{"compound": "F segregated at the Σ3 (112)[1-10] symmetric tilt grain boundary in fcc Al", "system": "segregation site: most compressed Al, boundary area per solute atom = 0.78 nm²", "method": "r²SCAN", "remark": "this method missed its lab check; the solute relaxes over 1 Å off that site", "segregation energy ΔE_seg from a bulk Al substitutional site (negative if bound) [eV]": -0.30}